Calculated properties

Tl2SnZn2Te4 (C2/m) | r²SCAN+SOC | E$_f$: -0.35 eV per atom
La2TaNb3Ir4 (C222) | r2SCAN | E$_f$: -0.64 eV per atom
B27 TiSi | r²SCAN+rVV10 (remark: doubtful: it includes the strain energy of another functional's geometry) | E$_f$: -0.81 eV per atom [measured: formation enthalpy = -39.2 kcal/mol, or -0.85 eV/atom (298 K)]
MgCN$_2$ (R$\bar{3}$m, No. 166) | RPA@r²SCAN | E$_f$: -0.67 eV per atom [measured: formation enthalpy = -60.3 kcal/mol (298 K)]
AgCa$_2$Ba (P4/mmm, No. 123) | r²SCAN+SOC | E$_f$: -0.11 eV per atom
ZrNiCu4 (F-43m) | LDA (remark: doubtful: it includes the strain energy of another functional's geometry) | E$_f$: -0.17 eV per atom
Ru$_{10}$TiTa (Imm2, No. 44) | TM (remark: doubtful: it includes the strain energy of another functional's geometry) | E$_f$: -0.10 eV per atom
Rh$_4$As$_4$SeS$_3$ (Cm, No. 8) | PBEsol | E$_f$: -0.65 eV per atom
Ga$_2$ZnMgSr (I$\bar{4}$m2, No. 119) | PBEsol | E$_f$: -0.35 eV per atom
RhAlF$_6$ (R$\bar{3}$, No. 148) | PET-MAD-S 1.6+D3(BJ) (machine-learned potential) | E$_f$: -2.81 eV per atom
Nb3Pd (P4/mmm) | PBEsol | E$_f$: -0.12 eV per atom
GaCsTe$_2$ (C2/c, No. 15) | MACE-MPA-0 (machine-learned potential) | E$_f$: -0.76 eV per atom
VAg$_3$Te$_4$ (P$\bar{4}$3m, No. 215) | HSE06 | E$_f$: -0.26 eV per atom
Bi$_2$In$_5$YO$_{14}$ (C2/m, No. 12) | r2SCAN | E$_f$: -1.72 eV per atom
In$_2$Ag$_3$Ni (P$\bar{3}$m1, No. 164) | HSE06 | E$_f$: -0.03 eV per atom
MnCaTe$_2$O$_8$ (C2/m, No. 12) | r2SCAN | E$_f$: -1.52 eV per atom
Nb5Ge (Cmmm) | OFR2 (remark: doubtful: it includes the strain energy of another functional's geometry) | E$_f$: -0.17 eV per atom
WLaO$_4$ (Cmmm, No. 65) | PBEsol | E$_f$: -2.54 eV per atom
NbKTe$_2$ (P$\bar{6}$m2, No. 187) | RPA@r²SCAN | E$_f$: -0.78 eV per atom
Cu3Zn (P-6m2) | optB88-vdW | E$_f$: -0.06 eV per atom [measured: Cu3Zn (phase not stated): formation enthalpy = -30.1 kJ/mol (298 K)]
GaCd$_2$Ag (R3m, No. 160) | LDA | E$_f$: 0.02 eV per atom
ordered Si$_{0.75}$Ge$_{0.25}$ (Fm$\bar{3}$m, No. 225) | PET-OMat-S (machine-learned potential) | E$_f$: 0.54 eV per atom
Zn$_2$CdO$_3$ (P3m1, No. 156) | r²SCAN+rVV10 | E$_f$: -1.46 eV per atom
CuAs (P-3m1) | rev-vdW-DF2 (remark: doubtful: it includes the strain energy of another functional's geometry) | E$_f$: 0.15 eV per atom